compound  functional  bulk modulus [GPa]  measured
B1 InN  r2SCAN  186  bulk modulus = 170 GPa (rocksalt)